Calculated properties

Ru₃TaTi₂(010) surface in #65, t_film = 13.0 Å | CHGNet 0.3.0 (machine-learned potential) | specific surface energy: 0.89 J m-2